With r²SCAN, we obtain for ScMgB₄ [P6/mmm] an average volume per atom of 9.8 Å3/atom.
With r²SCAN, we obtain for LiB₆O₉F [Pna2₁] an average volume per atom of 10.4 Å3/atom.